ZrO2 in Pnma, (010) surface, 4.0 Å film by HSE -> ionization energy 8.43 eV
Ta3Cr2NbC6 in Pmm2 by GGA-PBEsol -> DOS near EF (about ±0.4 eV) 0.430 states/eV per atom, spin polarization P close to the Fermi level 22.89 %, maximum spin magnetic moment on a single atom 2.041 μB, ΔH_mix relative to Ta5NbC6 (Pmmm) and Cr5NbC6 (Pmmm) 34.48 meV/atom